First-principles data

According to r2SCAN meta-GGA, a neutral nitrogen-on-arsenic antisite (NAs) in LaZnAsN (P6₃mc, No. 186) (pure-element reservoirs, 32-atom supercell) has a defect formation energy of 1.77 eV. According to r2SCAN+D3(BJ), a neutral Zn-on-Si antisite in Ag2ZnSiTe4 (I-42m) (32-atom cell, from the pure elements) has a defect formation energy of -0.36 eV. At the PET-OMat-S (machine-learned potential) level, a neutral arsenic-on-phosphorus antisite (AsP) in InAl₃P₂As₂ (P4̄m2, No. 115) (pure-element reservoirs, 32-atom supercell) shows a defect formation energy of 0.24 eV. At the AM05 level, a neutral germanium vacancy defect (VGe) (next to 1 C) in Ge₃SiC (C2/m, No. 12) (pure-element reservoirs, 30-atom supercell) (remark: doubtful: it includes the strain energy of another functional's geometry) shows a defect formation energy of 1.31 eV. According to r2SCAN+D3(BJ)+SOC, a neutral sulfur-on-tellurium antisite (STe) (site 4 of 6) in Cd₈SSeTe₆ (R3m, No. 160) (pure-element reservoirs, 48-atom supercell) (remark: doubtful: it includes the strain energy of another functional's geometry) has a defect formation energy of -0.43 eV. At the PET-OMat-S+D3(BJ) (machine-learned potential) level, a neutral arsenic vacancy defect (VAs) (4-fold site) in CsMg₂Cd₂As₃ (Pmmm, No. 47) (pure-element reservoirs, 32-atom supercell) shows a defect formation energy of 1.65 eV. According to DFT (PBEsol), a neutral arsenic-on-phosphorus antisite (AsP) (site 2 of 3) in Al₆P₃As₂Sb (Cm, No. 8) (pure-element reservoirs, 72-atom supercell) has a defect formation energy of 0.20 eV. According to PET-OMat-S (machine-learned potential), a neutral germanium-on-magnesium antisite (GeMg) in MgRuCoGe (F4̄3m, No. 216) (pure-element reservoirs, 32-atom supercell) has a defect formation energy of -0.74 eV. According to DFT-LDA, a neutral gallium-on-antimony antisite (GaSb) (site 2 of 2) in Ga₃PSb₂ (R3, No. 146) (pure-element reservoirs, 24-atom supercell) (remark: doubtful: it includes the strain energy of another functional's geometry) has a defect formation energy of 1.31 eV. At the PET-OMat-S (machine-learned potential) level, neutral interstitial argon (Arᵢ) in MgZr₂Al (P4/mmm, No. 123) (pure-element reservoirs, 36-atom supercell) shows a defect formation energy of 2.58 eV. According to r2SCAN meta-GGA, a neutral nickel vacancy defect (VNi) (site 1 of 2) in D022 MoNi₃ (I4/mmm, No. 139) (36-site supercell, μ_Mo at the Mo-rich limit) has a defect formation energy of 1.60 eV. At the DFT (PBEsol) level, a neutral native zirconium interstitial (Zrᵢ) in TlCuZrSe₃ (Cmcm, No. 63) (pure-element reservoirs, 36-atom supercell) shows a defect formation energy of 0.80 eV.